Calculated properties

Crystal  Symmetry  Case  Theory  Result
Ca3Co4Cd8  I4/mmm  -  PBE  lattice constant a 9.487 Å; lattice constant c 13.47 Å
In2AlSbAs2  Imm2  on the lattice of In2GaSbAs2  PBEsol  bulk modulus 56 GPa